SrFeO2Cl [C2/m], (010) face, 7.8 Å thin film
functional: HSE06
remark: not the ground state
avg. NN distance rNN: 2.204 angstrom
slab thickness d between the centres of the outermost atoms: 6.273 angstrom
shortest interatomic distance: 1.860 angstrom

Pb4SnS4Te [R3m], (11-20) face, 6.3 Å thin film
functional: r²SCAN
avg. NN distance rNN: 2.672 angstrom
slab thickness d between the centres of the outermost atoms: 4.610 angstrom
shortest interatomic distance: 2.409 angstrom

LaRu2Si2N [I4/mmm], (100) surface, 10.2 Å film
functional: r²SCAN
avg. NN distance rNN: 2.097 angstrom
slab thickness d between the centres of the outermost atoms: 8.240 angstrom
shortest interatomic distance: 1.731 angstrom

RaGaAs (radium gallium arsenide) [P3m1], (11-20) face, 6.5 Å thin film
functional: HSE06
avg. NN distance rNN: 2.819 angstrom
slab thickness d between the centres of the outermost atoms: 4.694 angstrom
shortest interatomic distance: 2.527 angstrom

MgZn2S2Te [Imm2], (100) face, 10.0 Å thin film
functional: HSE06
avg. NN distance rNN: 2.390 angstrom
slab thickness d between the centres of the outermost atoms: 8.930 angstrom
shortest interatomic distance: 2.300 angstrom

intermetallic Ti2NbAl5 [I4/mmm], (100) face, 9.8 Å thin film
functional: r²SCAN
avg. NN distance rNN: 2.744 angstrom
slab thickness d between the centres of the outermost atoms: 7.987 angstrom
shortest interatomic distance: 2.670 angstrom

ScInSe2 (scandium indium selenide) [R3m], (11-20) face, 3.8 Å thin film
functional: HSE06
avg. NN distance rNN: 2.709 angstrom
slab thickness d between the centres of the outermost atoms: 2.172 angstrom
shortest interatomic distance: 2.570 angstrom

CoGa2Al6 [P-62m], (10-10) surface, 17.8 Å film
functional: r²SCAN
avg. NN distance rNN: 2.485 angstrom
slab thickness d between the centres of the outermost atoms: 16.09 angstrom
shortest interatomic distance: 2.394 angstrom